r²SCAN gives a neutral fluorine interstitial defect in Ge8 S3 Se1 Te4 (space group #1) (32-atom supercell, elemental reference states) (remark: doubtful: it includes the strain energy of another functional's geometry) a formation energy of -2.40 eV.
PET-OMat-S (machine-learned potential) predicts that a neutral boron interstitial defect in chromium nickel telluride (CrNi3Te4) (space group #215) (32-atom supercell, elemental reference states) has a formation energy of 1.20 eV.
HSE12s gives barium lanthanum telluride (BaLaTe2) (space group #166) (remark: doubtful) a density of states within about 0.4 eV of the Fermi level of 0.395 states/eV per atom.
r²SCAN predicts that a thin film exposing the (110) face of intermetallic VIr8 (thickness ≈ 11 Å, indexed as {100} in the underlying cubic cell, Co substituted for the outermost Ir) (remark: doubtful) has a net magnetic moment of 0.70 μB per atom.